{"formula": "reaction Al(acac)(CH3)2* → Al(CH3)2* + acac* on Ru(10-15)", "case": "acac: acetylacetonate", "xc": "rev-vdW-DF2", "remark": "this method puts whole depositions too far uphill", "reaction energy for separately adsorbed reactants and products [eV]": -0.28}
{"formula": "surface reaction MoO2Br2(ads) + AlH2(ads) → AlH2Br(ads) + MoO2Br(ads) on Mo(110)", "xc": "r²SCAN+rVV10//rev-vdW-DF2", "remark": "this method puts whole depositions too far uphill", "reaction energy for separately adsorbed reactants and products [eV]": 0.17}
{"formula": "amorphous SiO2 with 4.1 OH per nm²", "case": "reaction SiMe(NMe2)3 → SiC7H21N3(H)* (in which the surface's O-H bond parts, with what it took from the surface in brackets; SiMe(NMe2)3 = tris(dimethylamino)(methyl)silane), 1.45 nm² cell", "xc": "r²SCAN+rVV10", "remark": "not checked against measurements; one patch of a glass that a learned potential made; the reference surface relaxed to a lower form; the slab has a lower form", "energy of the adsorbed products relative to the separated reactants [eV]": -1.45}